Compound & Case & Theory & Remark & Ti 2p3/2 chemical shift referenced to the substrate's own Ti 2p3/2 line [eV] \\
\hline
clean (100)-oriented TiN surface & surface Ti atom (bonded to 5 N, and to C of the adsorbate; 0.2 Å above the adsorbate-free surface's top heavy atom) beside the adsorbed product of the step InMe3 → InMe2* + Me*, 0.86 nm⁻² coverage & PBEsol ΔSCF on r2SCAN+rVV10 geometries & its lab check passed, but had no case like this; the product may have lower forms & 0.28 \\
hydroxylated anatase TiO₂(001) slab with 4.7 terminally bound OH per nm² of surface & surface Ti atom (bonded to 5 O, and to N of the adsorbate; 1.5 Å below the adsorbate-free surface's top heavy atom; one of 2 alike) beside intact adsorbed Hf(NMe2)4, 0.78 nm⁻² coverage & HSE06 ΔSCF on r2SCAN+rVV10 geometries & its lab check passed, but had no case like this; the real surface's full reconstruction is left out; at best metastable, as a reacted form is lower; less sure, as electrons probably drifted into a level that the hole pulls down; less sure for a transition metal in a compound & -0.41 \\